Calculated properties

r2SCAN run on tetragonal Ru5WZr2B2 (P4/mbm, No. 127) finished: permittivity at 633 nm (ε1) = 17, permittivity at 633 nm (ε2) = 37
r2SCAN run on tetragonal IrHfBa (P4/nmm, No. 129) finished: resistivity times mean free path along worst axis = 92.9 ×10⁻¹⁶ Ω m²
r2SCAN run on LaMgAg2In2 (P-3m1) finished: interband ε2 (3 eV) = 11, interband ε2 (5 eV) = 4.9
r2SCAN+rVV10 run on tetragonal Ag2N4H12SO4 (P-42_1c, No. 114) finished: energy above hull = 43 meV/atom, cohesive energy = 3.60 eV/atom, density = 2.89 g/cm³; vs lab value: density = 2.7695 g/cm³ (single crystal, 293 K)
r2SCAN+rVV10 run on monoclinic Mg2Ca3Sb4 (C2/m, No. 12) finished: formation energy = -0.92 eV/atom
r2SCAN+rVV10 run on hexagonal BiRb3 (P6_3/mmc, No. 194) finished: distance to the next valence band = 0.00 eV
r2SCAN run on monoclinic Ag2K2TeO6 (C2/m, No. 12) finished: sizes of spin moments (with spin-orbit coupling, Ag) = 0.36 μB, sizes of spin moments (with spin-orbit coupling, O) = 0.14 μB
r2SCAN run on hexagonal Sc3Y (P6_3/mmc, No. 194) finished: bulk modulus = 52 GPa
r2SCAN run on monoclinic Ga3Mo4Hf2C3 (C2/c, No. 15) finished: states at Fermi level with spin-orbit coupling = 0.47 per eV per atom
r2SCAN run on Sr2MgAu3Al4 (P-4m2) finished: volume = 21.8 Å³/atom
r2SCAN run on BiGaO4 (Cmmm) finished: interband onset = 0.81 eV, sunlight absorbed by an opaque piece = 80 %, daylight through a 10 nm film = 75 %, width of hyperbolic range = 0.00 eV, mean interband ε2 from 800 to 2500 nm = 1.2
r2SCAN run on SrMgRh2Ge2 (P4mm) finished: formation energy = -0.66 eV/atom
r2SCAN run on cubic ZnLaCaGe (F-43m, No. 216) finished: electrons per atom (filled shells, Ge 4s) = 1.5, band centre from the Fermi level (filled shells, Ge 4s) = -8.32 eV, electrons per atom (filled shells, Ge 4p) = 3.4, band centre from the Fermi level (filled shells, Ge 4p) = -2.01 eV
r2SCAN run on orthorhombic Co2BaGe2 (Fddd, No. 70) finished: shear modulus = 33.5 GPa, Young's modulus = 87.6 GPa, Poisson ratio = 0.31, density = 6.74 g/cm³, hydrostatic bulk modulus = 74.9 GPa, universal anisotropy index = 0.52
r2SCAN+U run on FeP3O9 (P-1) finished: electron density of states mass = 22 m_e, effective density of conduction states at 300 K = 2.6e+21 per cm³, distance to the next conduction band of its spin = 0.00 eV, hole mass = 21 m_e, hole density of states mass = 12 m_e, effective density of valence states at 300 K = 1.1e+21 per cm³
r2SCAN run on MnNp2N3 (Immm) finished: magnetisation = 0.58 T, spin polarisation at Fermi level = 75 %
r2SCAN+rVV10 run on triclinic C9H7Cl2NO (P-1, No. 2) finished: electron density of states mass = 2.8 m_e, effective density of conduction states at 300 K = 1.2e+20 per cm³, distance to the next conduction band = 0.27 eV, hole mass = 5.0 m_e, hole density of states mass = 5.8 m_e, effective density of valence states at 300 K = 3.5e+20 per cm³
r2SCAN+rVV10 run on monoclinic TaAgBr6 (C2/m, No. 12) finished: electron mass within layers = 0.86 m_e, electron density of states mass = 1.4 m_e, effective density of conduction states at 300 K = 4.2e+19 per cm³, distance to the next conduction band = 0.30 eV, hole mass = 1.1 m_e, hole mass within layers = 0.96 m_e
r2SCAN+rVV10 run on orthorhombic GaTl3Br6 (Cmc2_1, No. 36) finished: energy above hull = 54 meV/atom, cohesive energy = 2.82 eV/atom, density = 5.28 g/cm³, formation energy with spin-orbit coupling = -0.875 eV/atom
r2SCAN run on trigonal Zn3Ni4Nb2 (P-3m1, No. 164) finished: formation energy = -0.18 eV/atom
r2SCAN+rVV10 run on C11H8Br3O7Re (P-1) finished: electrons per atom (filled shells, O 2p) = 4.6, band centre from the valence band top (filled shells, O 2p) = -5.30 eV, electrons per atom (filled shells, Br 4p) = 5.0, band centre from the valence band top (filled shells, Br 4p) = -2.85 eV
r2SCAN run on MgZr2Rh3 (Cmmm) finished: formation energy = -0.81 eV/atom
r2SCAN run on orthorhombic Ga8YCa2 (Immm, No. 71) finished: density = 5.30 g/cm³
r2SCAN+rVV10 run on tetragonal Bi2Sc2Ca2As (I4/mmm, No. 139) finished: electrons per atom (filled shells, Sc 3d) = 1.9, band centre from the Fermi level (filled shells, Sc 3d) = -2.74 eV, electrons per atom (filled shells, Bi 6s) = 1.8, band centre from the Fermi level (filled shells, Bi 6s) = -11.33 eV, electrons per atom (filled shells, Bi 6p) = 4.5, band centre from the Fermi level (filled shells, Bi 6p) = -2.82 eV